Computed values

compound  symmetry  system  method  remark  result
tetragonal Cu3 Ta1  #123  -  r²SCAN  -  density 11.76 g cm⁻³; E_hull (compound itself excluded from the hull) 90 meV per atom; energy of cohesion 4.82 eV per atom; total DOS at the Fermi energy 0.64 per eV per atom
monoclinic Ag2 In2 S1 Se3  #5  Mg atom occupying an In lattice site  the study of a defect (r²SCAN+rVV10, against HSE06's band edges)  -  defect formation energy (DFE) with E_F at the center of the band gap, under defect-favoring growth conditions 0.77 eV
(101)-oriented orthorhombic C2 Ni3 Ta6 V3 surface  #44  -  r²SCAN  -  r2SCAN E_ads(NH3, molecular) -1.30 eV
tetragonal Ba1 Ge2 Mg6  #123  B interstitial  r²SCAN  -  binding energy of an extra boron atom to the host lattice -1.40 eV; relaxation volume of one B interstitial 9.4 Å3; total magnetic moment of the cell with one extra B atom relative to the pristine cell 0.00 μ_B
tetragonal Ag2 Ge1 Hg1 Te4  #82  -  HSE  -  computed direct band gap 0.51 eV; computed band gap including spin-orbit coupling 0.24 eV
triclinic Al15 Mo1 O48 Y16  #2  -  r²SCAN0  -  computed band-gap energy 4.78 eV
triclinic C16 Mn1 Ta8 Tm7  #2  ISPIN = 1  r²SCAN  -  density 12.05 g cm⁻³; total DOS at the Fermi energy 0.438 per eV per atom
(130)-oriented orthorhombic C1 Si1 Zr3 surface  #63  -  r²SCAN  -  work function Φ 3.90 eV
Zr2Co3Si5  Ibam  -  r²SCAN  -  shear modulus μ 97 GPa; Young's modulus E 249 GPa
tetragonal Ag2 Be1 Si1 Te4  #82  -  r²SCAN+rVV10  -  magnetic moment per atom 0.00 μB per atom
rhombohedral In1 Si6 Te8  #148  -  r²SCAN+rVV10  -  density 4.84 g cm⁻³; E_hull (compound itself excluded from the hull) 248 meV per atom; energy of cohesion 3.34 eV per atom; total DOS at the Fermi energy 0.48 per eV per atom
Zn2GaO2N  P63mc  -  HSE  -  computed direct band gap 2.46 eV; computed band gap including spin-orbit coupling 2.45 eV; density 5.82 g cm⁻³; E_hull (compound itself excluded from the hull) 4 meV per atom
AgGaSeS  Cc  neutral Ag vacancy, Ag-rich  r²SCAN+rVV10  -  defect formation enthalpy ΔH_f 0.78 eV
SrAlSiN3  Cc  -  a learned potential, on slabs that it relaxed and DFT didn't  -  area-weighted surface energy of the Wulff shape (MLIP-relaxed slabs, no DFT relaxation) 2.07 J/m2; Wulff area fraction of the main facet family from slabs relaxed with a machine-learning potential but not with DFT 19 %; Wulff shape flatness (MLIP-relaxed slabs, no DFT relaxation) 1.244; elongation of the Wulff construction from slabs optimized with a machine learning interatomic potential but not with DFT 1.11; equilibrium morphology sphericity (slabs optimised by ML potential, not by DFT) 0.94
orthorhombic C2 Ga1 Ta4  #63  -  GGA-PBEsol  -  formation energy per atom -0.56 eV per atom
triclinic Bi15 O48 V1 Y16  #1  -  r²SCAN  the magnetic order is undecided  maximum local moment m_max 1.43 μ_B; saturation magnetic polarisation J_s 0.02 T; E(lowest non-FM order) − E(FM) 0.0 meV per magnetic atom
monoclinic ordered Sb2Te1.5Se1.5  #8  -  r²SCAN+rVV10  -  density 6.09 g cm⁻³; E_hull (compound itself excluded from the hull) 5 meV per atom; energy of cohesion 2.87 eV per atom
(100)-oriented monoclinic La2 O7 Sr1 W1 surface  #14  -  r²SCAN+rVV10  about 1.1 eV more on a face of like energy  semilocal EA 0.50 eV; ionization potential (semilocal DFT) 3.93 eV
orthorhombic Cs1 Hg1 Te3 Y1  #63  temperature: 300, doping: 20  r²SCAN with spin-orbit coupling  -  inertial (conductivity) effective mass at 300 K with 10²⁰ electrons/cm³ 0.50 m₀; maximum n-type power factor at 300 K (τ = 10 fs) 4.0 μW/(cm K²); maximum n-type power factor along the best axis at 300 K (τ = 10 fs) 10.2 μW/(cm K²); hole conductivity effective mass m*_c (p = 10²⁰ cm⁻³, T = 300 K) 0.53 m₀; (S²σ)_max for hole doping (CRTA, τ = 10 fs, T = 300 K) 4.0 μW/(cm K²); doping-optimized p-type power factor along the most favorable axis at 300 K for a 10 fs scattering time 7.6 μW/(cm K²)
russellite bismuth tungsten oxide  -  -  G0W0 with spin-orbit coupling  -  computed band-gap energy 3.58 eV
Ta3In  Pm-3n  -  r²SCAN  -  surface energy weighted by Wulff facet area fractions 2.04 J/m2; degree of flatness of the equilibrium particle shape 1; particle elongation (Gibbs–Wulff construction) 1; equilibrium morphology sphericity 0.97; nanoparticle formation energy (size 5 nm) 0.367 eV per atom
triclinic Bi1 O5 Ru1  #1  -  r²SCAN+rVV10  -  shear modulus μ 13 GPa; Young's modulus E 35 GPa
cubic Mg26 Pb1 Se27  #225  -  r²SCANh  -  magnetic moment per atom 0.00 μB per atom
(0001)-oriented trigonal Ga4 Li5 surface  #164  -  r²SCAN  on (0001), O next to Li, H to Ga and Li  r2SCAN activation energy for dissociation of adsorbed H2O 0.36 eV; r2SCAN transition-state energy for H2O dissociation -0.279 eV
Ga4GeSb2Te  I-4  -  HSE06+D3  -  computed band-gap energy 1.05 eV
(101)-oriented tetragonal Ni2 Rh1 Zr1 surface  #123  -  r²SCAN  -  E_surf 2.43 J/m2
wadsleyite (Mg2SiO4)  Imma  Sb on Si's site  the study of a defect (r²SCAN, against HSE06's band edges)  -  defect formation energy (DFE) with E_F at the center of the band gap, under defect-favoring growth conditions 2.03 eV
rhombohedral S16 Sb1 Te7  #166  -  HSE06+D3  -  mean atomic volume 23.3 A^3/atom
orthorhombic Li2 S4 Si1 Zn1  #33  -  r²SCAN+U, scaled to measurement  -  photoluminescence (PL) emission energy of divalent manganese from r2SCAN with a Hubbard U correction 2.32 eV
(01-15)-oriented Mg2Ni3Si Laves phase surface  -  ISPIN = 1  r²SCAN  -  E_surf 1.92 J/m2
Nd2BiN  P4/nmm  -  r²SCAN+rVV10  -  density 8.21 g cm⁻³; E_hull (compound itself excluded from the hull) 10 meV per atom; total DOS at the Fermi energy 0.12 per eV per atom
orthorhombic Ni1 Pt15 Se16  #69  -  r²SCAN  -  K_0 116 GPa